Computed values

Calculations on Pb2SiC (Cm) with r2SCAN+rVV10 (remark: doubtful) yield a density of states within about 0.2 eV of the Fermi level of 0.297 states/eV per atom.
Calculations on NaHF2 (R-3m) with PBE yield a lowest optical phonon at the zone centre (negative if imaginary) of 145.7 cm⁻¹, a mean electronic relative permittivity of 1.706, a long-wavelength refractive index (mean over directions) of 1.306 and a birefringence (extraordinary less ordinary index) of 0.075. Experiment gives it a refractive index of 1.26 (at 589 nm, middle principal value).
With LDA, we obtain for HfTi3AlN3 (P-3m1) (-0.5% uniaxial strain along [0001]) a lattice constant a of 2.999 Å, a lattice constant c of 23.37 Å, a density of 7.137 g/cm³, a mean distance to the nearest neighbour of 2.178 Å, a shortest distance from N to its first shell of neighbours of 2.050 Å and a longest distance from N to its first shell of neighbours of 2.169 Å.
With PET-MAD-S 1.6 (machine-learned potential), we obtain for Si5C3 (P-43m) (remark: without LO-TO splitting) a top optical phonon of 708 cm-1.